Computed values

Task: estimate the DFT (r2SCAN) result for MnNi4In (F-43m).
Answer: mean Mn Bader volume 11.8 Å³, mean Ni Bader volume 12.2 Å³ and mean In Bader volume 15.7 Å³

Q: What does DFT (r2SCAN) give for CuNbS2 (P63/mmc)?
A: The mean Cu Bader volume is 18.0 Å³, the mean Nb Bader volume is 13.3 Å³ and the mean S Bader volume is 20.3 Å³.

Task: estimate the DFT (r2SCAN) result for TiPd4Au4 (I4/mmm).
Answer: mean Ti Bader volume 9.4 Å³, mean Pd Bader volume 15.8 Å³ and mean Au Bader volume 17.9 Å³

Q: What does DFT (r2SCAN) give for Sc2Rh (Fddd)?
A: The mean Sc Bader volume is 14.5 Å³ and the mean Rh Bader volume is 31.0 Å³.

Q: What does DFT (r2SCAN) give for Ca2LaTaN4 (Pmn21)?
A: The mean Ca Bader volume is 13.4 Å³, the mean La Bader volume is 22.0 Å³, the mean Ta Bader volume is 12.8 Å³ and the mean N Bader volume is 19.8 Å³.

Q: What does DFT (r2SCAN) give for AgTeSe2 (I4mm)?
A: The mean Ag Bader volume is 20.3 Å³, the mean Te Bader volume is 26.2 Å³ and the mean Se Bader volume is 25.3 Å³.

Task: estimate the DFT (r2SCAN) result for Ta4Nb3Pt (P4/mmm).
Answer: mean Ta Bader volume 17.2 Å³, mean Nb Bader volume 16.4 Å³ and mean Pt Bader volume 22.3 Å³

Task: estimate the r2SCAN+U result for ScGa2MoO6 (C2/c).
Answer: mean Sc Bader volume 8.3 Å³, mean Ga Bader volume 8.7 Å³, mean Mo Bader volume 12.6 Å³ and mean O Bader volume 13.4 Å³

Q: What does DFT (r2SCAN) give for ZnGa8 (I4/mmm)?
A: The mean Zn Bader volume is 16.1 Å³ and the mean Ga Bader volume is 18.1 Å³.

Q: What does r2SCAN+U give for Ca2CoO4 (P21/c)?
A: The mean Ca Bader volume is 11.8 Å³, the mean Co Bader volume is 8.8 Å³ and the mean O Bader volume is 14.7 Å³.

Q: What does DFT (r2SCAN) give for MgRu2Si (Fm-3m)?
A: The mean Mg Bader volume is 4.5 Å³, the mean Ru Bader volume is 18.1 Å³ and the mean Si Bader volume is 12.0 Å³.

Q: What does DFT (r2SCAN) give for CoMnCr4S8 (F-43m)?
A: The mean Co Bader volume is 13.4 Å³, the mean Mn Bader volume is 13.6 Å³, the mean Cr Bader volume is 9.7 Å³ and the mean S Bader volume is 23.2 Å³.